Computed values

rhombohedral potassium lanthanum cerium telluride K₄La₃CeTe₈ (#166); r2SCAN+rVV10; field gradient Vzz (La): 1.76 ×10²¹ V/m²; field gradient's asymmetry (La): 0.13; quadrupole coupling size (La): 8.75 MHz; highest NQR line (La): 1.87 MHz
triclinic Hf₂ON₂ (#1); DFT-HSE06; theoretical band gap: 3.4 eV